Calculated properties

| Formula | Space group | Case | Method | Strain component in the direction normal to (0001) [%] |
|---|---|---|---|---|
| K5CuSe3 | P-62m | -0.75% biaxial strain in the (0001) plane | PBEsol | 0.040 |
| MgCdS₂ | #160 | under biaxial strain of -2% in the (0001) plane | PBEsol | 1.802 |
| wurtzite ZnS | P63mc | -0.5% biaxial strain in the (0001) plane | PBE | 0.291 |
| trinickel tellurate (Ni₃TeO₆) | #146 | under biaxial strain of -2% in the (0001) plane | PBEsol | 2.201 |
| SrCu2As2 | P-3m1 | +1.2% biaxial strain in the (0001) plane | r²SCAN | -1.306 |
| In₃GaSe₃S | #156 | under biaxial strain of +3% in the (0001) plane | PBE+D3(BJ) | -2.157 |
| MgZnSn₂O₆ | #146 | under biaxial strain of -0.75% in the (0001) plane | PBEsol | 0.624 |
| Ga₈As₇P | #156 | under biaxial strain of -2.4% in the (0001) plane | PBEsol | 0.970 |
| Cd2SeTe | P3m1 | -1.5% biaxial strain in the (0001) plane | PBE | 1.178 |
| W₂MoS₆ | #156 | under biaxial strain of -1.5% in the (0001) plane | r2SCAN+D3(BJ) | 0.782 |
| AgSbSeTe | #156 | under biaxial strain of -1% in the (0001) plane | PBE | 1.028 |
| NbMoSe₃S | #156 | under biaxial strain of +3% in the (0001) plane | PBE+D3(BJ) | -1.204 |
| GeTi₃O₈ | #160 | under biaxial strain of +2.4% in the (0001) plane | PBEsol | -2.893 |
| Mo₂Se₃Te | #156 | under biaxial strain of +0.75% in the (0001) plane | PBE+D3(BJ) | -0.310 |
| Ga₅P₃As₂ | #160 | under biaxial strain of -0.75% in the (0001) plane | PBE | 0.318 |
| Cr₂Nb₂C₃Si | #156 | under biaxial strain of -1% in the (0001) plane | LDA | 0.996 |
| copper gallium disulfide (CuGaS₂) | #166 | under biaxial strain of -3% in the (0001) plane | r²SCAN | 2.355 |
| MgZn₃O₄ | #156 | under biaxial strain of -1.2% in the (0001) plane | PBE | 1.140 |
| titanium(IV) sulfide (TiS₂) | #164 | under biaxial strain of -1.5% in the (0001) plane | PBE+D3(BJ) | 0.621 |
| W₃MoSe₈ | #187 | under biaxial strain of -2% in the (0001) plane | PBE+D3(BJ) | 0.810 |
| FePt2Ni4 | R-3m | -1.6% biaxial strain in the (0001) plane | PBE | 1.137 |
| ScInGa₂O₆ | #146 | under biaxial strain of -0.75% in the (0001) plane | PBE | 0.618 |
| rhombohedral aluminium carbide | - | under biaxial strain of -1.5% in the (0001) plane | PBE | 0.452 |
| Hg₂SSe | #156 | under biaxial strain of +1.2% in the (0001) plane | PBE | -0.953 |